Within HSE06, a neutral Mg vacancy (V_Mg) in Mg4 Rb1 Sb3 (space group P4/mmm, no. 123) (32-atom cell, from the pure elements) (remark: doubtful: it includes the strain energy of another functional's geometry) is found to have a formation enthalpy of 2.66 eV.